We ran RPBE//rev-vdW-DF2 on the reaction Al(C2H5)(Cp)* → Al(Cp)* + C2H5* on Al-terminated D023-ZrAl3(110) (remark: no saddle, as the path falls straight to the products; the top lies below the separated reactants or products) and found that its maximum energy along the proposed reaction path, relative to the adsorbed reactant is -0.03 eV. We ran rev-vdW-DF2 on the reaction Cu(acac)2* → Cu(acac)* + acac* on Al/Cu-terminated θ-CuAl2(101) (acac: acetylacetonate) (remark: this method missed its lab check; it probably has a faster way to split; no saddle was found on the path; further bonds break past the saddle) and found that its maximum energy along the proposed reaction path, relative to the adsorbed reactant is 0.00 eV and its Ea,app along the proposed path (gas-phase reactant as reference) is -4.47 eV.